When the (11-20) surface of AlBiS<sub>2</sub> in R-3m, rhombohedral (5.2 Å thick layer) is calculated with DFT (r2SCAN) (remark: doubtful: the gap is so narrow that the bands may be crossed or inverted), the computed band gap is 0.02 eV. We ran hybrid DFT (HSE06) on the (0 1 0) surface of UWC<sub>2</sub> in Pnma, orthorhombic (8.0 Å thick layer) and found that its computed band gap is 0.00 eV. When a (110) film of ZrTaRu (about 11 Å thick, with Fe for the outermost Ru) is calculated with DFT (r2SCAN), the computed band gap is 0.00 eV. We ran DFT (PBEsol) on the (0 0 1) surface of HfIn<sub>2</sub> in I4<sub>1</sub>/amd, tetragonal (20.1 Å thick layer) and found that its computed band gap is 0.00 eV.